DFT results

hexagonal La₂O₃ (P-3m1), Y on the La site, charge +1, spin 1/2, about C1 symmetry, nucleus: Y with 7 O at 2.19 to 2.92 Å, part of the defect, 2.92 Å from the atom with the most spin | PBEsol on HSE06 geometries (remark: the isotropic part lacks core polarization) | isotropic part of the ⁸⁹Y hyperfine tensor: 3.81 MHz | A_dip(⁸⁹Y) (A∥ = A_iso + 2A_dip): -0.51 MHz
zinc-blende GaP (F-43m), Ir on Ga's site, net spin 0 μB at charge +2 and 1 μB at charge +1 | HSE (remark: such values missed their lab check) | ΔE_rel at q = +2, initial geometry q = +1: 0.19 eV | Huang–Rhys factor in charge state +2, starting from the geometry of charge state +1: 10 | energy of the effective phonon mode at charge +2, 1D configuration coordinate for the +2/+1 transition: 17 meV | ΔE_rel at q = +1, initial geometry q = +2: 0.20 eV | Huang–Rhys factor in charge state +1, starting from the geometry of charge state +2: 10 | energy of the effective phonon mode at charge +1, 1D configuration coordinate for the +2/+1 transition: 18 meV